Simulation summary

r2SCAN predicts that AlSc3C4 (Immm, #71) has a formation energy of -0.57 eV/atom. r2SCAN predicts that VCa11Sr4O16 (I4/mmm, #139) has a formation energy of -3.03 eV/atom. HSE06 predicts that HAsO2 (Pna21, #33) has a formation energy of -1.14 eV/atom. r2SCAN gives EuSi (Cmcm, #63) a formation energy of -0.68 eV/atom. r2SCAN gives Pt2FeTa (I4/mmm, #139) a formation energy of -0.61 eV/atom. r2SCAN+rVV10 gives Ir5Hf3B2 (P4/mbm, #127) a formation energy of -0.89 eV/atom. r2SCAN gives VSi2 (Fddd, #70) a formation energy of -0.43 eV/atom. When VSi2 (P6222) is measured, the formation enthalpy is -125.52 kJ/mol, or -0.43364 eV/atom (298 K). r2SCAN+rVV10 predicts that WCd24Hg7Te32 (P222, #16) has a formation energy of -0.36 eV/atom. r2SCAN gives PtRb2As2 (Cmcm, #63) a formation energy of -0.62 eV/atom. r2SCAN predicts that GaGdGe (P3m1, #156) has a formation energy of -0.73 eV/atom. r2SCAN gives HgThN (P4/nmm) a formation energy of -1.31 eV/atom. r2SCAN+rVV10 predicts that AlZn2AgSe4 (I-4, #82) has a formation energy of -0.75 eV/atom. r2SCAN gives InNaTe2 (Ibam, #72) (treated as non-magnetic) a formation energy of -0.75 eV/atom. HSE06 predicts that mullite-type Mn2PrO5 has a formation energy of -2.41 eV/atom. r2SCAN+rVV10 predicts that ReSn7Cd8Cu16Te16S16 (Fmm2, #42) has a formation energy of -0.31 eV/atom. r2SCAN+rVV10 predicts that SnIn2ZnO6 (Ibca, #73) has a formation energy of -1.84 eV/atom.